Computed values

When a shorted capacitor of polar (Pca21) ZrO2 (001) between W(110) electrodes (8 cation planes thick, bcc W strained to fit the film, abrupt single-domain model, polarization counted from cubic fluorite, polarized from bottom to top, with one O moved from the film's outermost layer into the electrode at the bottom interface, one per 80 Å², neutral cell, planes counted from the interface that the polarization points away from) is calculated with r²SCAN+rVV10 (remark: not checked against measurements), the out-of-plane polar off-centering of cations relative to anions in cation plane 2 is 0.28 Å, the out-of-plane polar off-centering of cations relative to anions in cation plane 3 is 0.30 Å, the out-of-plane polar off-centering of cations relative to anions in cation plane 4 is 0.30 Å, the out-of-plane polar off-centering of cations relative to anions in cation plane 5 is 0.31 Å, the out-of-plane polar off-centering of cations relative to anions in cation plane 6 is 0.31 Å and the out-of-plane polar off-centering of cations relative to anions in cation plane 7 is 0.31 Å. We ran r²SCAN+rVV10 on a shorted FeCAP made of (001)-oriented Pca21 HfO$_2$ and (111)-oriented, carbon-terminated TiC electrodes (8 cation planes thick, rock-salt TiC strained to fit the film, single domain, polarization counted from cubic fluorite, planes counted from the interface that the polarization points away from) (remark: not checked against measurements; an electrode reconstructed; an interface reacted) and found that its out-of-plane polar off-centering of cations relative to anions in cation plane 2 is 0.32 Å, its out-of-plane polar off-centering of cations relative to anions in cation plane 3 is 0.35 Å, its out-of-plane polar off-centering of cations relative to anions in cation plane 4 is 0.34 Å, its out-of-plane polar off-centering of cations relative to anions in cation plane 5 is 0.35 Å, its out-of-plane polar off-centering of cations relative to anions in cation plane 6 is 0.35 Å and its out-of-plane polar off-centering of cations relative to anions in cation plane 7 is 0.35 Å. We ran r²SCAN+rVV10 on a shorted capacitor of polar (Pca21) Hf0.5Zr0.5O2 (001) between Ti-ended TiN(111) electrodes (8 cation planes thick, ordered alloy, rock-salt TiN strained to fit the film, abrupt single-domain model, polarization counted from cubic fluorite, with Hf in place of all the outermost cations at its top interface, polarized away from the top interface, planes counted from the interface that the polarization points away from) (remark: not checked against measurements; the film became distorted at an interface) and found that its out-of-plane polar off-centering of cations relative to anions in cation plane 2 is 0.26 Å, its out-of-plane polar off-centering of cations relative to anions in cation plane 3 is 0.27 Å, its out-of-plane polar off-centering of cations relative to anions in cation plane 4 is 0.27 Å, its out-of-plane polar off-centering of cations relative to anions in cation plane 5 is 0.27 Å, its out-of-plane polar off-centering of cations relative to anions in cation plane 6 is 0.27 Å and its out-of-plane polar off-centering of cations relative to anions in cation plane 7 is 0.18 Å.